{"formula": "monoclinic Na5LiBr6", "sg": "C2/m", "xc": "r2SCAN+rVV10", "m_e* [m0]": 0.34}
{"formula": "monoclinic KSr2PuBr8", "sg": "P2/m", "xc": "r2SCAN+rVV10", "m_e* [m0]": 35.00}
{"formula": "tetragonal Cs2PdI6", "sg": "I4/mmm", "xc": "r2SCAN+rVV10", "m_e* [m0]": 0.19}
{"formula": "orthorhombic technetium tribromide", "sg": "Pmmn", "xc": "r2SCAN+rVV10", "m_e* [m0]": 2.10}